DFT results

Within HSE06, Mg on Al's site next to Ti on Al's site in wurtzite AlN (P63mc) (charge +1, spin 1/2, about Cs symmetry, nucleus: N with 3 Al at 1.91 Å and 1 Mg at 2.21 Å, with the most spin) is found to have a ¹⁴N isotropic hyperfine coupling constant of 16.6 MHz, a ¹⁴N anisotropic hyperfine constant b (A∥ = a + 2b) of 31.0 MHz, an e²Qq/h (¹⁴N) of 5.23 MHz, an EFG asymmetry (V_xx − V_yy)/V_zz of 0.00, a Voronoi spin population of the atom of 0.656 electrons and a site-projected net spin of s character (PAW sphere) of 0.014 electrons.
Within r²SCAN on HSE06 geometries, a Sc–vacancy defect pair (Sc_Ga–Vac_N) in GaN (charge -1, spin 1, about Cs symmetry, nucleus: N with 4 Ga at 1.94 to 2.00 Å, 3.14 Å from the atom with the most spin) (remark: the ground state is unsure; in a test radical the isotropic part was over 25% off the all-electron value) is found to have a ¹⁴N isotropic hyperfine coupling constant of 22.1 MHz and a ¹⁴N anisotropic hyperfine constant b (A∥ = a + 2b) of 1.79 MHz.